Calculated properties

compound & space group & system & functional & result \\
\hline
Ca$_2$RuH$_4$ & I4/mmm & - & r²SCANh & cell volume per atom 13 A^3/atom \\
Cr$_3$Co$_2$AsN & Fd$\bar{3}$m & - & LDA & E$_f$ -0.4 eV atom⁻¹ \\
UNi$_2$Si$_3$ & I4/mmm & - & r2SCAN & volumetric mass density 8.07 g/cc; energy above the convex hull of competing phases 45 meV/atom; E$_{coh}$ per atom 5.36 eV atom⁻¹; density of states at the Fermi level 0.55 per eV per atom \\
Cs$_3$CoI$_5$ & I4/mcm & - & PBE & max. atomic moment 2.30 μB; saturation magnetization 0.00 T; energy of the lowest non-ferromagnetic order relative to the ferromagnetic state -1 meV per magnetic atom \\
K$_2$NiFeO$_4$ & I$\bar{4}$ & - & the learned potential PET-OMATPES, at its own relaxed structure and not DFT's & mean atomic volume of the MLFF-optimized structure 14.64 A^3/atom; formation energy from a machine learning potential at its own optimized geometries -1.490 eV atom⁻¹; ML-potential decomposition energy (negative if stable, all structures relaxed with the same potential) 48 meV/atom \\
Li$_4$(PO$_4$)F & I$\bar{4}$ & - & r2SCAN & magnetic moment 0.0 Bohr magnetons per atom \\
NaLiBe2As2 & P4/nmm & gap: HSE06, wavelength: 589, thickness: 500 & r²SCAN+rVV10 with independent particles and HSE06's gap & high-frequency dielectric constant ε$_∞$ in the independent-particle approximation 8.06 \\
Ta$_3$B$_8$ & Fmmm & - & r2SCAN & incompressibility 278 GPa \\
FeTiS$_2$ & P$\bar{3}$m1 & - & r²SCAN+rVV10 & E$_f$ -1.1 eV atom⁻¹ \\
TiNb$_3$S$_6$ & P6$_3$22 & - & PBE & magnetic moment 0.1 Bohr magnetons per atom \\
Sr4Lu6O13 & P21/m & - & r²SCAN+U, at the ground state's structure & estimated energy gap from the Eu²⁺ 5d level to the bottom of the conduction band 0.78 eV \\
GdPd$_4$AgCd$_4$ & P4/m & - & r2SCAN & magnetic moment 0.7 Bohr magnetons per atom \\